DFT results

1. AgPS4Zn (I-4), (100) surface plane, thickness t = 14.2 Å: PBEsol ionisation energy 6.04 eV